Simulation summary

crystal; space group; functional; remark; result
Ba2OBr2; No. 72; r2SCAN+rVV10; -; "second-order elastic constant C44 5.5 GPa; second-order elastic constant C55 16.1 GPa; second-order elastic constant C66 8.7 GPa"
C6H4N2S2; No. 14; r2SCAN+rVV10; -; "second-order elastic constant C44 3.1 GPa; second-order elastic constant C55 5.9 GPa; second-order elastic constant C66 10.0 GPa; second-order elastic constant C15 1.5 GPa; second-order elastic constant C25 0.8 GPa; second-order elastic constant C35 -1.3 GPa"
CuCdVO4; No. 63; r²SCAN; -; "second-order elastic constant C44 22.0 GPa; second-order elastic constant C55 36.8 GPa; second-order elastic constant C66 23.1 GPa"
CdCo(AsO4)(OH); Pnma; r2SCAN+U; -; "second-order elastic constant C11 161 GPa; second-order elastic constant C12 52.9 GPa; second-order elastic constant C13 75.7 GPa; second-order elastic constant C22 122 GPa; second-order elastic constant C23 76.6 GPa; second-order elastic constant C33 235 GPa"
C8HCsN4O2; No. 2; r2SCAN+rVV10; -; "second-order elastic constant C24 -1.6 GPa; second-order elastic constant C25 -0.2 GPa; second-order elastic constant C26 -2.6 GPa; second-order elastic constant C34 5.8 GPa; second-order elastic constant C35 2.7 GPa; second-order elastic constant C36 -1.8 GPa"
Sc4FeIn; No. 15; r²SCAN; elastically unstable; "second-order elastic constant C44 16.4 GPa; second-order elastic constant C55 26.6 GPa; second-order elastic constant C66 -13.5 GPa; second-order elastic constant C15 7.5 GPa; second-order elastic constant C25 0.3 GPa; second-order elastic constant C35 -8.9 GPa"
PtIn; C2/m; r²SCAN; -; second-order elastic constant C46 3.1 GPa
HfTaVO6; No. 102; r2SCAN+U; -; "second-order elastic constant C11 294 GPa; second-order elastic constant C12 201 GPa; second-order elastic constant C13 160 GPa; second-order elastic constant C33 442 GPa; second-order elastic constant C44 73.9 GPa; second-order elastic constant C66 220 GPa"